Calculated properties

HSE06 run on In4GaAl3N8 in No. 8, neutral Ga-on-Al antisite defect (Ga_{Al}) (site 1 of 3), 32-atom cell finished: calculated largest E_g near the Fermi energy = 1.915 eV, calculated HOMO-LUMO gap = 1.915 eV
HISS run on (100) Ga2AsSb surface in No. 31, 8.3 Å film finished: conduction band minimum below the vacuum level = 3.75 eV
PBEsol run on KAgZrF6 in P312 finished: heat of formation = -2.92 eV per atom
MACE-MPA-0 (machine-learned potential) run on Sb4As2TeSe3 in No. 8 (remark: doubtful: it includes the strain energy of another functional's geometry) finished: mixing energy relative to Sb2AsTe2 and Sb2AsSe2 in the C2/m structure = 5.339 meV/atom
PBEsol run on HfZr3CN3 in No. 99 (remark: without LO-TO splitting) finished: highest optical phonon frequency at Γ = 567 cm-1
TM run on ZrTi2N in No. 65, neutral Zr interstitial (Zr_{i}), 36-atom cell finished: near-Fermi-level density of states (DOS, window half-width ≈ 0.4 eV) = 0.614 states/eV per atom
MS-B86bl run on (11-20) NbAuAl surface in No. 187, 6.6 Å film finished: near-Fermi-level density of states (DOS, window half-width ≈ 0.2 eV) = 0.786 states/eV per atom
PBEsol run on TiSiC2 in No. 160 finished: CBM effective mass = 0.83 m_e
PBEsol run on PtNi2Ag3O6 in C2/m finished: wavenumber of the lowest-lying optical phonon at the Brillouin zone centre (negative if imaginary) = 84.51 cm-1
PBEsol run on Co2Al5 in P63/mmc, Mo substituting for Al (next to 6 Al and 6 Co), 1 in 20 finished: substitution energy = 1.55 eV
r2SCAN+SOC run on Ba2TbNbO6 in No. 87 finished: max. atomic spin moment m_s = 5.762 Bohr magnetons, highest atom-resolved orbital moment m_L in absolute value = 0.366 Bohr magnetons
TM run on Al3B2As5 in No. 119, neutral Al vacancy (V_{Al}) (site 1 of 2), 50-atom cell (remark: doubtful) finished: cell spin magnetic moment = 0.476 Bohr magnetons, max. atomic spin moment m_s = 0.074 Bohr magnetons